Simulation summary

When CdCl6KRbSn (space group R3) is calculated with HSE06 (remark: doubtful: the cell and its end members may not have kept one structure), the energy of mixing ΔE_mix (reference states: Rb2CdSnCl6 and K2CdSnCl6, both in space group R-3) is 0.865 meV/atom.